1. Ba2Sc2Sb2P in I4/mmm, (100) surface, 9.8 Å film: DFT-HSE06 (remark: doubtful: it includes the strain energy of another functional's geometry) surface formation energy 0.6 J/m²
2. Sc2Cu2Bi in P4/mbm, (101) surface, 6.7 Å film: DFT-PBEsol surface formation energy 1.3 J/m²
3. cupric molybdate-III, O-site H (H_O) (next to 1 Mo), 1 in 16: DFT-r2SCAN (remark: not the ground state; doubtful: two programs disagree under PBEsol) net spin magnetisation per cell 3 μB, maximum site-projected spin moment 0.612 μB
4. Pd2AsTe in P21/c: DFT-r2SCAN average DOS within approximately ±0.4 eV of the Fermi level 0.450 states/eV per atom